Simulation summary

compound  symmetry  functional  result
Au6SnSb  I4/mmm  r²SCAN  cell volume per atom 19.5 Å³/atom
TbMgCo4  F-43m  r²SCAN  net magnetic moment excluding 4f moments 5.57 μB per formula unit; non-4f contribution to the magnetisation 0.75 T; percentage spin polarisation at E_F without 4f moments -65
Sc5PTe4  #166  r²SCAN  Sc 3d partial density of states at the Fermi level per eV per Sc atom 1.08; P 3p partial density of states at the Fermi level per eV per P atom 0.047; Te 5s partial density of states at the Fermi level per eV per Te atom 0.006; Te 5p partial density of states at the Fermi level per eV per Te atom 0.072
Ba5Au4In  #123  r²SCAN  C11 54.1 GPa; C12 21.8 GPa; C13 24.1 GPa; C33 51.7 GPa; C44 14.3 GPa; C66 15.9 GPa